Simulation summary

When substitutional Ca (CaGe) in diamond-cubic germanium (charge state -2, Ca relaxed off-center, resembling an interstitial–vacancy pair) is calculated with r2SCAN meta-GGA, the on-site force constant of Ca (softest direction) is 3.6 eV/Å², the on-site force constant of Ca (intermediate direction) is 3.6 eV/Å² and the on-site force constant of Ca (stiffest direction) is 9.2 eV/Å².